At the r2SCAN shifted to the HSE06 gap level, Li3Mg2TaO6 (C2/m) shows a refractive index at 589 nm nearly normal to the ab plane of 1.84, a RI at 589 nm (along b) of 1.88 and a n (λ = 589 nm, E at 3° to a) of 1.89.

At the r2SCAN+rVV10 shifted to the HSE06 gap level, KFe(CO)3(CN)3 (R-3) shows an ordinary refractive index at 589 nm of 1.69 and a refractive index for 589 nm light polarised parallel to the c-axis of 1.65.

According to r2SCAN+rVV10 shifted to the HSE06 gap, CsPuP2S7 (P21/c) has a n (λ = 589 nm, E at 5° to a) of 2.10, a RI at 589 nm (along b) of 2.14 and a refractive index at 589 nm nearly normal to the ab plane of 2.19.

At the r2SCAN shifted to the HSE06 gap level, Li2BeSiS4 (I-4) shows an ordinary refractive index at 589 nm of 2.17 and a refractive index for 589 nm light polarised parallel to the c-axis of 2.19.

According to r2SCAN+rVV10 shifted to the HSE06 gap, KHgF (P4/nmm) has an ordinary refractive index at 589 nm of 3.46 and a refractive index for 589 nm light polarised parallel to the c-axis of 2.28.

At the r2SCAN+rVV10 shifted to the HSE06 gap level, C16H20Mo6N6NiO22 (P-1) shows a n (λ = 589 nm, E at 34° to a) of 1.90, a 589 nm refractive index along an indicatrix axis inclined at 45° to b of 2.13 and a refractive index (589 nm, 21° from c) of 2.22.

At the r2SCAN+U+rVV10 shifted to the HSE06 gap level, FeSn2(BO3)2 (C2/m) shows a n (λ = 589 nm, E at 36° to a) of 2.16, a refractive index (589 nm, 43° from c) of 2.23 and a RI at 589 nm (along b) of 2.62.

According to r2SCAN shifted to the HSE06 gap, AgCuAlF6 (P-31c) has an ordinary refractive index at 589 nm of 1.55 and a refractive index for 589 nm light polarised parallel to the c-axis of 1.53.

At the r2SCAN+U shifted to the HSE06 gap level, Yb2Be2NiSi2O10 (P21/c) shows a n (λ = 589 nm, E at 8° to a) of 1.78, a RI at 589 nm (along b) of 1.81 and a refractive index at 589 nm nearly normal to the ab plane of 1.86.

According to r2SCAN+rVV10 shifted to the HSE06 gap, RaAgBr3 (C2/m) has a refractive index (589 nm, 43° from c) of 1.90, a RI at 589 nm (along b) of 1.91 and a n (λ = 589 nm, E at 42° to a) of 1.95.

At the r2SCAN+rVV10 shifted to the HSE06 gap level, Rb3PdO2 (Pnnm) shows a refractive index n_a at 589 nm of 1.69, a RI at 589 nm (along b) of 2.00 and a refractive index for 589 nm light polarised parallel to the c-axis of 1.76.

According to r2SCAN+rVV10 shifted to the HSE06 gap, K2NaRhCl6 (P-3m1) has an ordinary refractive index at 589 nm of 1.80 and a refractive index for 589 nm light polarised parallel to the c-axis of 1.79.